## amorphous InGaZnO4 (cooled at 3 K/ps), Ga atom (bonded to 4 O at 1.83 to 1.92 Å), defect-free, quenched sample 8
r2SCAN results
remark: such values missed their lab check; a learned potential made the glass
⁷¹Ga quadrupolar coupling constant C_Q: 13.2 MHz
asymmetry parameter η of the electric field gradient tensor: 0.60